Computed values

the Zr-Ir-Fe compound ZrIr2Fe (P4/mmm, no. 123) was studied in vdW-DF-cx, where its mean density of states in a window of roughly ±0.4 eV centred on EF equals 1.031 states/eV per atom, its spin polarization around the Fermi energy equals -31.10 % and its maximum local spin moment equals 1.860 μ_B.
the Zr-Ta-Rh compound ZrTa2Rh9 (P-3m1, no. 164) (+1% uniaxial strain along [11-20]) was studied in hybrid DFT (HSE06), where its mean density of states in a window of roughly ±0.4 eV centred on EF equals 0.413 states/eV per atom, its energy relative to the unstrained structure equals 1.821 meV/atom and its uniaxial normal stress (compression negative) equals 4.048 GPa.